DFT results

Compound	Space group	System	Theory	Remark	Result
Hf₃Zr₂MnGaSb₂	Amm2	-	DFT (PBEsol)	-	B_0 110 GPa
LaAuS₂	R3̄m	-	N12-SX	-	theoretical max. energy gap near E_F 3.377 eV; theoretical energy gap between occupied and unoccupied states 3.377 eV
MgZn₃Te₄	P3m1	(112̄0) surface, film 8.7 angstroms in thickness	GAM	doubtful: it includes the strain energy of another functional's geometry	surface formation energy 0.17 J/m2
Y₃Rh₄In₇	P1̄	neutral vacancy on the rhodium sublattice (V(Rh)) (9-fold site), 28-atom simulation cell, with respect to the elemental phases	optB88-vdW	doubtful: it includes the strain energy of another functional's geometry	E_form 0.62 eV
LaIr₂Ge	I4₁/amd	-	optPBE-vdW	-	density of electronic states g(E) within roughly 0.4 eV on either side of the Fermi level 0.420 states/eV per atom
TaW₂B₄	Immm	neutral hydrogen at an interstitial site (Hᵢ), 35-atom host supercell	HSE06 hybrid DFT	-	density of electronic states g(E) within roughly 0.4 eV on either side of the Fermi level 0.264 states/eV per atom
BaZn3Ga	I4mm	(100) surface, 6.7 Å film	r²SCAN+D3(BJ)-ATM+SOC	doubtful	density of electronic states g(E) within roughly 0.2 eV on either side of the Fermi level 0.593 states/eV per atom
Sr₂TiPbO₆	P2₁/c	neutral vacancy on the lead sublattice (V(Pb)), 40-atom simulation cell, with respect to the elemental phases	MACE-MPA-0 (machine-learned potential)	-	E_form 6.30 eV